Simulation summary

Compound & Space group & Method & Result \\
\hline
orthorhombic TcCl2F2 & Immm, no. 71 & r2SCAN+rVV10 & average spin moment per Tc atom including induced moments 2 Bohr magnetons \\
Ag2SeF6 & C2/m & r2SCAN & Ag-site V_zz 8.79 ×10²¹ V/m²; (V_xx − V_yy)/V_zz at the Ag site 0.02; Se-site V_zz -0.27 ×10²¹ V/m²; (V_xx − V_yy)/V_zz at the Se site 0.07 \\
tetragonal GaCo4Y2Ge3 & P-4m2, no. 115 & r2SCAN & shear modulus G 49.8 GPa; modulus of elasticity 131 GPa; ν 0.31; density 7.37 g cm⁻³; modulus of hydrostatic compression 115 GPa; universal anisotropy index (5G_V/G_R + K_V/K_R − 6) 0.35 \\
orthorhombic RhCeGe & Pnma, no. 62 & r2SCAN & magnetic moment at the Ce site 0.75 Bohr magnetons \\